Calculated properties

PBE predicts that HfVSe4 (P4/mmm) (remark: doubtful) has a density of states within about 0.2 eV of the Fermi level of 0.353 states/eV per atom and a spin polarisation near the Fermi level of 44.64 %. PBEsol gives Rb2Pd3Se4 (Fddd) (-1.5% biaxial strain in the (001) plane) a longest distance from Se to its first shell of neighbours of 2.457 Å and a strain normal to the (001) plane of 1.489 %. PBEsol predicts that a two-dimensional crystal of MoTe2 has an electron affinity of 3.7 eV. PBE gives trigonal ZrWMo2N4 (P-3m1, no. 164) (-1.5% biaxial strain in the (11-20) plane, other dimensions held) a mean distance to the nearest neighbour of 2.165 Å, a shortest distance from N to its first shell of neighbours of 2.140 Å and a longest distance from N to its first shell of neighbours of 2.278 Å. PBE gives orthorhombic TbNiSn4 (Cmmm, no. 65) a volume of 24 Å³/atom. PBE predicts that rhombohedral ScNaF4 (R-3m, no. 166) (+2.4% uniaxial strain along [0001]) has a lattice constant a of 3.759 Å, a lattice constant c of 18.92 Å, a density of 3.098 g/cm³, a mean distance to the nearest neighbour of 2.158 Å, a shortest distance from F to its first shell of neighbours of 2.019 Å and a longest distance from F to its first shell of neighbours of 2.676 Å. revPBE gives cubic perovskite BaRuO3 (-1% uniaxial strain along [111]) a computed band gap of 0.0 eV. PBE+SOC predicts that orthorhombic Ru3Pt (Pmm2, no. 25) has a density of states within about 0.2 eV of the Fermi level of 1.079 states/eV per atom and a mean Fermi velocity of 3.727 10⁵ m/s.